Computed values

r2SCAN+rVV10 run on (111) face of TiN with NH filling all positions of the missing next nitrogen layer, F atom (in F4S, which has no bond to the surface; bonded to S; one of 2 alike) of reacted SF6 (split into F4S (with no bond to the surface) and 2 × F (on Ti)), adsorbate coverage of 1.08 per nm² (remark: an idealized termination; other products may be lower) finished: bond length F-S = 1.57 Å, height above the adsorbate-free surface's top heavy atom = 4.9 Å